With hybrid DFT (HSE06), we obtain for Cs2ZnCl3F2 [Amm2, #38] a volume of 28.3 Å³/atom.
Calculations on RbCaH2F [P4/mmm] with r²SCAN-L yield a formation energy of -1.53 eV/atom.